Computed values

B2GP-PLYP-D3(BJ)//ωB97X-D3(BJ) predicts that ion-pair production in the gas phase (e + BH2(OH) → BH(OH)⁺ + H⁻ + e) (remark: not checked against measurements) has a thermochemical onset at 0 K of 10.76 eV.